{"formula": "LiOH", "case": "neutral O vacancy in a sheet, 24-atom cell", "xc": "HSE06@PBE", "remark": "doubtful", "electron affinity [eV]": 1.4}
{"formula": "Y2Sc3N5", "sg": "I4/mmm", "case": "(110)-oriented surface, 4.7 Å thick film", "xc": "DFT (PBEsol)", "electron affinity [eV]": 2.7}
{"formula": "clinopyroxene MgGeO3", "sg": "C2/c", "case": "(001)-oriented surface, 10.2 Å thick film", "xc": "DFT (PBEsol)", "electron affinity [eV]": 3.9}
{"formula": "LiAgCl2", "sg": "R3m", "case": "(11-20) surface, 6.0 Å film", "xc": "DFT (PBEsol)", "electron affinity [eV]": 3.6}